Computed values

Q: What does PBEsol on HSE06 geometries give for a vacancy of Ga next to a vacancy of N in wurtzite GaN in P63mc (charge +2, spin 1, about Cs symmetry, nucleus: Ga with 4 N at 1.92 to 1.95 Å, 1.92 Å from the atom with the most spin, mean of 2 alike)?
A: The quadrupole coupling eQVzz/h of ⁶⁹Ga is -11.3 MHz and the net spin on the atom (in its Voronoi cell) is -0.001 electrons.

Q: What does DD-PBE0 on HSE06 geometries give for a vacancy of Ga in β-Ga2O3 in C2/m (charge +1, spin 1, on the Ga site with 4 O at a mean 1.84 Å, about C1 symmetry, nucleus: Ga with 6 O at 1.91 to 2.17 Å, 4.48 Å from the atom with the most spin) (remark: a lower, rearranged state exists; the state is in doubt)?
A: The quadrupole coupling eQVzz/h of ⁶⁹Ga is 25.3 MHz and the net spin on the atom (in its Voronoi cell) is -0.001 electrons.